First-principles data

CoF₆Sn (space group No. 148) | r2SCAN+rVV10 | bulk modulus: 36 GPa
B₂InO₆Sc (space group No. 148) | DFT-r2SCAN | bulk modulus: 175 GPa
Mg3TeSe2 (space group Cc) | r2SCAN+rVV10 | bulk modulus: 46 GPa
Bi₂O₆Tl (space group No. 162) | DFT-r2SCAN | bulk modulus: 108 GPa